compound & symmetry & system & functional & remark & ΔE$_{sub}$ [eV] \\
\hline
Ge$_7$Si$_5$ & P3m1, trigonal & In atom occupying a Si lattice site (site 1 of 5), 1 of 15 replaced & AM05 & doubtful: it includes the strain energy of another functional's geometry & 0.89 \\
C15 HfZn2 & Fd-3m & Zr substituting for Hf, 1 in 8 & revPBE & doubtful: it includes the strain energy of another functional's geometry & -0.19 \\
MnMg$_2$Se$_3$ & C2/m, monoclinic & Sb atom occupying a Se lattice site (site 2 of 2), 1 of 18 replaced & PBEsol & - & 2.71 \\
AlB2-type tantalum diboride & - & Nb atom occupying a Ta lattice site, 1-in-8 doping, with +0.75% equibiaxial strain parallel to (0001) & PET-MAD-S 1.6 (machine-learned potential) & - & -0.23 \\
Ag2F & P-3m1 & O substituting for F, 1 in 9 & SevenNet-0 (machine-learned potential) & - & 2.10 \\
B2 AlSc & Pm$\bar{3}$m, cubic & Hf atom occupying a Sc lattice site, 1 of 16 replaced & r2SCAN & - & 0.53 \\
Mg2CdZnO4 & P4/mmm & Cl substituting for O (next to 2 Cd and 4 Mg), 1 in 16 & MACE-MPA-0 (machine-learned potential) & - & 3.60 \\
ilmenite magnesium metastannate & - & Si atom occupying a Sn lattice site, 1 of 8 replaced & PW91 & doubtful: it includes the strain energy of another functional's geometry & -2.35 \\
ordered In$_{0.5}$Ga$_{0.5}$Te & R$\bar{3}$m, rhombohedral & Pd atom occupying an In lattice site, 1 of 7 replaced & PBEsol & - & -0.29 \\
TiSeTe & - & Sb atom occupying a Te lattice site in a sheet, 1 of 12 replaced & PBE & - & 1.03 \\
Hf2Zr2N3 & R3m & C substituting for N (next to 3 Hf and 3 Zr), under -0.8% of biaxial strain in the (0001) plane (on the ordered crystal's own axes), 1 in 12 & PBE & - & 1.50 \\
alpha-strontium disilicide & - & Al atom occupying a Si lattice site, 1 of 16 replaced & SevenNet-l3i5 (machine-learned potential) & - & 0.08 \\
Co$_2$CrSi Heusler alloy & - & Fe atom occupying a Cr lattice site, 1 of 8 replaced & PBEsol & - & -0.24 \\
ordered Ga$_{0.75}$Al$_{0.25}$As & Pmm2, orthorhombic & Ge atom occupying an Al lattice site, 1 of 4 replaced & PBE+D3(BJ) & doubtful: it includes the strain energy of another functional's geometry & 1.58 \\
Ni$_4$MgS$_8$ & R$\bar{3}$m, rhombohedral & Cu atom occupying a Ni lattice site (site 2 of 2), 1 of 8 replaced & SevenNet-l3i5 (machine-learned potential) & - & 0.45 \\
ordered Sn$_{0.1}$Si$_{0.4}$Ge$_{0.5}$ & Cm, monoclinic & B atom occupying a Si lattice site (site 4 of 4), 1 of 12 replaced & PBEsol & - & 0.90 \\